Simulation summary

We ran r2SCAN meta-GGA on Sc2CrRh5B2 in P4/mbm and found that its ΔE_f is -0.8 eV/atom.